Calculated properties

bond-breaking step CH3CHCH2* → CH2CHCH2* + hydrogen adatom on iridium (211) with a preadsorbed CO density of 7.3 nm⁻², 1.09 nm² cell / harmonic transition-state theory on rev-vdW-DF2 (remark: this method missed its lab check on clean surfaces' barriers; the layer has a lower arrangement that the search missed; the barrier may be too high, as the path starts above the reactants' lowest state; the layer rearranges into a higher form than its reference, and a lower one may exist; any barrier to entering the layer is left out) / log10 of the reaction probability per collision from the gas (300 °C, if the layer doesn't block it): 0.0
monoclinic Ga2O3, Pt(Ga) center, charge +1, on the Ga site with 6 O at 1.94 to 2.07 Å, atom: Ga with 6 O at 1.91 to 2.13 Å, 3.1 Å from the defect / HSE06 ΔSCF on r2SCAN geometries (remark: such values missed their lab check, which had only other elements) / core-level Ga 2p binding-energy shift (relative to the same site in the perfect crystal): 0.44 eV / core-level Ga 2p binding-energy shift (relative to the mean over Ga's sites in the perfect crystal): 0.39 eV
gaseous ZnMe2(PH3), name: dimethyl(phosphine)zinc / binary-encounter-Bethe (BEB) theory on G0W0 levels//ωB97X-D3(BJ) (remark: not checked against measurements) / electron energy at the peak of the ionization cross section: 72 eV
cubic C in Fd-3m, cubic, Cd(C) center, charge 0, spin 1, about C3v symmetry, nucleus: C with 4 C at 1.52 to 1.54 Å, 3.68 Å from the atom with the most spin, mean of 6 alike / DD-PBE0 on HSE06 geometries / isotropic ¹³C hyperfine coupling a: 3.28 MHz / axial ¹³C hyperfine coupling b (A∥ = a + 2b): 0.76 MHz / net spin on the atom (in its Voronoi cell): 0.009 electrons